Computed values

Within LDA, gallium replacing tin (Ga_{Sn}) in PtSnS2Se2 (P3m1) (1 in 4) (remark: doubtful: it includes the strain energy of another functional's geometry) is found to have a substitution energy of -0.27 eV.
Tellurium replacing antimony (Te_{Sb}) in ordered InP0.5As0.25Sb0.25 (P1) (1 in 4) was studied in r2SCAN+rVV10 (remark: doubtful: it includes the strain energy of another functional's geometry), where its substitution energy equals 0.08 eV.
P substituting for C (next to 4 Si) in GeSi2C2Sn (P3m1) (1 in 8) was studied in LDA (remark: doubtful: it includes the strain energy of another functional's geometry), where its substitution energy equals -1.20 eV.
Within PBE+rVV10L, Bi substituting for Ge (next to 4 Ge) in Ge2Si3 (C2/m) (1 in 12) (remark: doubtful: it includes the strain energy of another functional's geometry) is found to have a substitution energy of 1.48 eV.
Boron replacing silicon (B_{Si}) (next to 4 Si) in ordered Ge0.25Si0.75 (P-4m2) (1 in 24) was studied in r2SCAN (remark: doubtful), where its substitution energy equals 0.67 eV.
Within PBEsol, tantalum replacing titanium (Ta_{Ti}) in titanium trialuminide (C2/m) (1 in 8) (remark: doubtful: it includes the strain energy of another functional's geometry) is found to have a substitution energy of 0.68 eV.
Within PBE, tin replacing gallium (Sn_{Ga}) in chalcopyrite silver gallium telluride (1 in 8) (remark: doubtful: it includes the strain energy of another functional's geometry) is found to have a substitution energy of 0.87 eV.
Arsenic replacing tellurium (As_{Te}) (site 1 of 3) in ordered MoSe0.5Te1.5 (P3m1) (1 in 12) was studied in rev-vdW-DF2, where its substitution energy equals 0.65 eV.
Within PBEsol+D3, Ge substituting for In in InGaAlP3 (P3m1) (1 in 4) (remark: doubtful: it includes the strain energy of another functional's geometry) is found to have a substitution energy of 0.90 eV.
Within PBEsol, boron replacing carbon (B_{C}) in InZr2C MAX phase (P6_3/mmc) (1 in 8) is found to have a substitution energy of 1.21 eV.
Oxygen replacing nitrogen (O_{N}) (site 4 of 4) in GeSi2N4 (Cc) (1 in 16) was studied in PW91 (remark: doubtful: it includes the strain energy of another functional's geometry), where its substitution energy equals 0.79 eV.
Oxygen replacing nitrogen (O_{N}) in titanium mononitride (1 in 16) was studied in r2SCAN (remark: doubtful), where its substitution energy equals -1.66 eV.
Within LDA, C substituting for N (next to 3 Al and 1 Ga) in GaAlNP (Pm) (1 in 8) (remark: doubtful: it includes the strain energy of another functional's geometry) is found to have a substitution energy of 2.54 eV.
Within PBE, germanium replacing silicon (Ge_{Si}) in GaV6Si (Pm-3) (1 in 4) is found to have a substitution energy of 0.49 eV.
Within r2SCAN+D3(BJ), Ge substituting for P (site 2 of 4) in B2Al3P4As (R3m) (1 in 16) (remark: doubtful) is found to have a substitution energy of 0.94 eV.
Within WC, nitrogen replacing oxygen (N_{O}) in ordered Mg0.5Zn0.5O (R-3m) (1 in 14) (remark: doubtful: it includes the strain energy of another functional's geometry) is found to have a substitution energy of 4.91 eV.